Simulation summary

Calculations on a substitutional In impurity at the Si site (4-fold site) in ordered Ge1.5Si1.5N4 (space group Imm2, No. 44) (1 in 6) with PBE yield a computed largest gap near EF of 2.256 eV and a computed highest occupied to lowest unoccupied eigenvalue gap of 0.000 eV. Calculations on a (100)-oriented surface of LiFeAs (lithium iron arsenide) (space group P4/nmm, No. 129) (5.7 Å film) with r2SCAN (remark: doubtful) yield an E_vac − EF of 4.17 eV. With PET-OMat-S (machine-learned potential), we obtain for a neutral Al vacancy (site 2 of 6) in Al12NbTa2W (space group Pmmm, No. 47) (32-atom cell, from the pure elements) a formation energy E_f of 1.74 eV. Calculations on a cristobalite-type germanium dioxide(001) slab (space group P4_12_12, No. 92) (18.0 Å film) with PBE (remark: doubtful: it includes the strain energy of another functional's geometry) yield a surface energy per unit area of 1.37 J/m². Calculations on a nanosheet of NbSSe (space group R3m, No. 160) (1 layer) with optB88-vdW (remark: doubtful: it includes the strain energy of another functional's geometry) yield a ΔHf of -0.97 eV atom⁻¹. With r2SCAN+D3(BJ), we obtain for a CdInO4Sc(11-20) slab (space group R3m, No. 160) (8.5 Å film) an electron affinity χ of 3.62 eV. With PBE, we obtain for a FeSTe(010) slab (space group Pmn2_1, No. 31) (14.6 Å film) (remark: doubtful) an E_vac − EF of 4.97 eV. With PBEsol, we obtain for As2BaCuRu (space group I-4m2, No. 119) an electronic density of states near the Fermi level (within about 0.4 eV) of 0.767 states/eV per atom. With PBE, we obtain for Al3InSb4 (space group Pm-3m) (remark: doubtful) an electronic density of states near the Fermi level (within about 0.4 eV) of 0.512 states/eV per atom. Calculations on Se substituting for Sb in Al4As3Sb (space group Pmm2) (1 in 4) with PBE yield an energy of substitution of -0.18 eV. Calculations on a substitutional P impurity at the C site (site 5 of 5) in SiC (silicon carbide) (space group P3m1, No. 156) (1 in 20) with PBE yield an a-axis length of 3.126 Å, a unit cell dimension c of 12.78 Å, an average distance from the dopant site to its 4 nearest neighbors of 2.156 Å and an atomic volume change ΔΩ/Ω0 of 3.004 %. Calculations on a delta-hafnium nitride(001) slab (15.9 Å film) with PBE yield a mean NN distance of 2.224 Å, a film thickness t from the outermost nuclear positions of 13.72 Å and a shortest interatomic contact of 2.134 Å. Calculations on an ordered In0.2Ga0.8P0.6As0.4(010) slab (space group Cm, No. 8) (5.9 Å film) with HSE06@PBE yield a VBM depth below vacuum of 5.57 eV. With PBEsol, we obtain for a substitutional Hf impurity at the Sc site in La3Sc (space group Imm2, No. 44) (11.1% Hf) an electronic density of states near the Fermi level (within about 0.4 eV) of 1.637 states/eV per atom. With RPBE, we obtain for a (110)-oriented surface of LuN (lutetium nitride) (space group Fm-3m, No. 225) (10.1 Å film) a VBM depth below vacuum of 2.51 eV. Calculations on Si4TaW (space group Cmmm, No. 65) with PBEsol yield an a-axis length of 4.572 Å, a b-axis lattice constant of 7.969 Å, a unit cell dimension c of 4.570 Å, a density of 9.516 g/cm3, a mean NN distance of 2.642 Å and a shortest interatomic contact of 2.642 Å. Calculations on a neutral Br-on-I antisite defect in ordered RbBr0.5I0.5 (space group P4/mmm, No. 123) (32-atom cell, from the pure elements) with LDA (remark: doubtful: it includes the strain energy of another functional's geometry) yield a formation energy E_f of -0.44 eV. With PBEsol, we obtain for an ordered Mg0.2Cd0.4Zn0.4Te(11-20) slab (space group R3m, No. 160) (6.7 Å film) a surface energy per unit area of 0.31 J/m². Calculations on a substitutional Sb impurity at the Nb site (site 2 of 2) in Nb2O8TaW (space group Cmm2, No. 35) (12.5% Sb) with PBEsol yield an a-axis length of 6.826 Å, a b-axis lattice constant of 6.928 Å, a unit cell dimension c of 5.930 Å, an average distance from the dopant site to its 6 nearest neighbors of 2.257 Å and an atomic volume change ΔΩ/Ω0 of 1.452 %. Calculations on a nanosheet of HfS8Sn3 (space group P-3m1, No. 164) (3 layers) with r2SCAN+D3(BJ) yield a mean NN distance of 2.562 Å, a z_max − z_min of the atomic positions of 14.75 Å and an average spacing between neighboring layers of 5.913 Å. Calculations on BiGe2SbTe5 (space group Cm, No. 8) with MACE-MPA-0 (machine-learned potential) yield a ΔHf of -0.12 eV atom⁻¹. With rSCAN, we obtain for a (11-20)-oriented surface of ZnGeN2 (zinc germanium nitride) (space group R3m, No. 160) (9.7 Å film) a VBM depth below vacuum of 5.61 eV. Calculations on the (100) surface of Ag2InAlSe4 (space group I-4) (9.0 Å film) with HSE06@PBE yield a computed bandgap of 1.48 eV. Calculations on CsO6Rb3SeW (space group P3, No. 143) with PET-OMat-S+D3(BJ) (machine-learned potential) yield a cell volume per atom of 24.2 Å^3/atom.